formula; space group; case; functional; remark; result; experiment
Mo1 Se2; -; nanosheet, uniaxial strain ε_yy = +2.4%, y in-plane and ⊥ shortest lattice vector; GFN1-xTB (tight binding); -; "energy relative to the unstrained cell 4.104 meV/atom; uniaxial stress, positive in tension 1.634 N/m"; -
Fe3 Si1; Pm-3n; constrained to the V3Si lattice; GGA-PBEsol; -; net moment 1.8 μB/atom; unstrained Fe3 Si1 (D0_3, Fm-3m): saturation moment per atom 1.27 μB (6.5 K, bulk, prepared at 800 C)
Ga5Al2SbAs6; R3m; at 2 GPa; GGA-PBEsol; -; change in volume -2.797 %; -
Hf1 O6 Sr2 Ti1; Amm2; -; LDA+U; doubtful; hole mass (harmonic mean over directions) 1.389 m_e; -
Sc2AlN3; Immm; -; r²SCAN; -; calculated smallest direct gap 2.079 eV; -
B1 In1 N4 Sc2; P2/m; -; HSE; -; calculated band gap 1.4 eV; -
Ca2Ni6P5; I4/mmm; at 4 GPa; GGA-PBEsol; -; volume 13 Å³/atom; -
Fe3Co; Cmmm; -0.8% uniaxial strain along [100]; MACE-MPA-0 (machine-learned potential); -; volume 12 Å³/atom; -
Hf2VC3; P2/m; -; rSCAN; -; density of states within about 0.4 eV of the Fermi level 0.320 states/eV per atom; -
Al1 In1 N4 Sc2; Cm; -; GW (G0W0 from PBEsol); -; calculated smallest direct gap 2.671 eV; -
Mg2 Se1 Te3 Zn2; Fmm2; -1% uniaxial deformation along [100]; MACE-MPA-0 (machine-learned potential); -; volume 30 Å³/atom; -
Cd2Zn2S3Se; P3m1; -; GGA-PBEsol; -; volume 23 Å³/atom; -
NiCuAl6; P-6m2; -; GGA-PBEsol; -; density of states within about 0.2 eV of the Fermi level 0.496 states/eV per atom; -
Fe5B2P; I4/mcm; +4.5% biaxial strain in the (001) plane; rev-vdW-DF2; -; calculated band gap 0.0 eV; -
CdCl2-type CoCl2; R-3m; +1.6% uniaxial deformation along [11-20]; rVV10; -; lowest optical phonon at the zone centre (negative if imaginary) 149.6 cm⁻¹; -
Ag3 Co3 Sn2; Pm; -; GGA-PBEsol; -; "density of states within about 0.2 eV of the Fermi level 0.998 states/eV per atom; spin polarisation near the Fermi level -57.09 %; largest spin moment on one atom 1.331 μB"; -
ordered Mg0.5Zn0.5O; Pmn2_1; biaxially strained by +1% in the (001) plane; PBE+D3(BJ); -; "energy relative to the unstrained cell 0.737 meV/atom; mean in-plane stress, positive in tension 0.906 GPa"; -
B4NPAs2; Pmm2; at 6 GPa; PBE+D3(BJ); -; volume 13 Å³/atom; -
Hf1 O6 Sn1 Sr2; P4/m; -0.8% uniaxial deformation along [100]; GGA-PBE; -; volume 14 Å³/atom; -
InScNP; P3m1; +0.75% biaxial strain in the (0001) plane; GW (G0W0 from PBE); -; calculated band gap 1.8 eV; -
rocksalt MgS; -; 2.5 GPa; r2SCAN+D3(BJ)-ATM; -; "mean electronic relative permittivity 4.920; long-wavelength refractive index (mean over directions) 2.218; birefringence (extraordinary less ordinary index) 0.000"; "MgS (halite structure, Fm-3m) at ambient pressure: refractive index 2.27 (at 589 nm); MgS (rock-salt, Fm-3m) at ambient pressure: electronic permittivity 5.11"
N8 Sn3 Zr3; P-6; -; GGA-PBE; -; "elastic constant C13 76.86 GPa; elastic constant C33 228.6 GPa; elastic constant C44 29.01 GPa"; -
MgAl2O4 spinel; Fd-3m; -; GGA-PBEsol; -; energy of formation -3.1 eV/atom; formation enthalpy -2300.3 kJ/mol (spinel, 298 K, assessed for consistency with phase equilibria)
Cu2 Mg1 Sn1 Te4; I-4; -; PET-OMat-S (machine-learned potential); -; lowest optical phonon at the zone centre (negative if imaginary) 48.25 cm⁻¹; -